Simulation summary

When MgTi4S7 in P-3m1 is calculated with r2SCAN+rVV10, the bulk modulus B is 50 GPa.

We ran r2SCAN on Be2SnGeP4 in P2221 and found that its bulk modulus B is 84 GPa.

We ran r2SCAN on SnBeP₂ in Pna2₁ and found that its bulk modulus B is 79 GPa.

When Bi₂Mg in I4₁22 is calculated with r2SCAN+rVV10, the bulk modulus B is 31 GPa.

We ran r2SCAN on LiMgB3 in R-3m and found that its bulk modulus B is 63 GPa.

We ran r2SCAN+rVV10 on Mg₂La₃P₂S₂ in R-3m and found that its bulk modulus B is 81 GPa.

When GaPt₇ in Fm-3m is calculated with r2SCAN, the bulk modulus B is 255 GPa.

We ran r2SCAN on CuGeSiBAs4 in I-4 and found that its bulk modulus B is 90 GPa.

When CuKO₂ in P4/mbm is calculated with r2SCAN+U, the bulk modulus B is 59 GPa.

When Mo6O3Br8 in Pm-3m is calculated with r2SCAN, the bulk modulus B is 52 GPa.

We ran r2SCAN on Zn₂HfAs₂I₂ in P-3m1 and found that its bulk modulus B is 21 GPa.

We ran r2SCAN on BaSnP2S6 in P21 and found that its bulk modulus B is 23 GPa.

We ran r2SCAN on IrSc₂Ra₃O₉ in P-3m1 and found that its bulk modulus B is 117 GPa.

We ran r2SCAN on Al₄Ga₂S₉ in Cmc2₁ and found that its bulk modulus B is 33 GPa.

When Al₇Sb₉ in F-43m is calculated with r2SCAN+rVV10, the bulk modulus B is 47 GPa.

We ran r2SCAN on CuB₂P₅ in I-42m and found that its bulk modulus B is 133 GPa.

We ran r2SCAN on Be₁₃Zn₄S₁₆ in C2 and found that its bulk modulus B is 79 GPa.

When Pb₃Ca₂Si₃O₁₁ in P-6 is calculated with r2SCAN+rVV10, the bulk modulus B is 50 GPa.

We ran r2SCAN+U on V₄Nb₄Ti₂O₁₁ in C2/m and found that its bulk modulus B is 206 GPa.

When ScC6As in P63mc is calculated with r2SCAN, the bulk modulus B is 22 GPa.

Experimentally, HgS (P3121) has a bulk modulus of 19.4 GPa (cinnabar, diamond-anvil powder XRD). When alpha-HgS in P3₁21 is calculated with r2SCAN, the bulk modulus B is 17 GPa.

We ran r2SCAN+rVV10 on Ag2Hg3Ge3S6 in I-4m2 and found that its bulk modulus B is 34 GPa.

When In₃ScNa₂Te₆ in P-3m1 is calculated with r2SCAN+rVV10, the bulk modulus B is 39 GPa.

When Sn₂PbS₅ in Pnma is calculated with r2SCAN+rVV10, the bulk modulus B is 23 GPa.